Computed values

Formula; Space group; Functional; Remark; ΔE vs. P3 order [meV atom⁻¹]
Ge1 O8 Si3; P321, No. 150; PBE; doubtful: it includes the strain energy of another functional's geometry; 0.013